Calculated properties

Ti3ZrN4 (Pm-3m) by r2SCAN meta-GGA -> average DOS within approximately ±0.4 eV of the Fermi level 0.421 states/eV per atom